We ran GGA-PBE on Co1 Fe5 Se6 [P-3m1, No. 164] and found that its net spin moment is 1.07 μB per atom. We ran GGA-PBEsol on Cr1 Ga4 [C2/m, No. 12] (+2% (001) biaxial strain, out-of-plane dimension fixed) and found that its net spin moment is 0.00 μB per atom. When Cr2PAs [P-6m2] is calculated with r²SCAN, the net spin moment is 1.36 μB per atom. We ran DFT-LDA on Nb1 O4 Ru1 [Cmmm, No. 65] and found that its net spin moment is 0.13 μB per atom. We ran GGA-PBE on Ni1 Pd1 [R-3m, No. 166] and found that its net spin moment is 0.50 μB per atom. We ran DFT-LDA on Al1 Cl6 Cr1 [R3, No. 146] and found that its net spin moment is 0.38 μB per atom. When Fe4Co2PtNi [C2/m] is calculated with GGA-PBEsol, the net spin moment is 1.85 μB per atom. We ran r²SCAN on Li5CoO4 [Aea2] and found that its net spin moment is 0.40 μB per atom. We ran PBE+U on F3 Mn1 O1 Tl1 [P2<sub>1</sub>, No. 4] and found that its net spin moment is 0.00 μB per atom. When Cr1 S2 [Fd-3m, No. 227] (spin-polarized, FM) is calculated with GGA-PBEsol, the net spin moment is 0.67 μB per atom. When As2 Cr2 I2 V1 [C2/m, No. 12] ((001) biaxial strain, ε = +1%) is calculated with GGA-PBEsol, the net spin moment is 1.27 μB per atom. We ran GGA-PBE on Co7 Fe8 Ni1 [P4/mmm, No. 123] ((001) biaxial strain, ε = -3%) and found that its net spin moment is 2.19 μB per atom. When thortveitite-type Mn<sub>2</sub>P<sub>2</sub>O<sub>7</sub> (+1% (100) biaxial strain, out-of-plane dimension fixed) is calculated with GGA-PBE, the net spin moment is 0.91 μB per atom. We ran DFT-LDA on Fe5 Ni3 [Cmm2, No. 35] (at 12 GPa) and found that its net spin moment is 1.43 μB per atom. Experiment gives Fe0.625Ni0.375 (alloy) at ambient pressure a saturation moment per atom of 1.914 μB (2 K, mean moment, mainly fcc). When a 2D sheet of Fe1 O4 Rh1 (constrained to the FeCoO<sub>4</sub> lattice) is calculated with DFT-LDA, the net spin moment is 0.46 μB per atom. We ran r²SCAN on Cs1 F9 K2 Ni2 [P6<sub>3</sub>/mmc, No. 194] and found that its net spin moment is 0.14 μB per atom.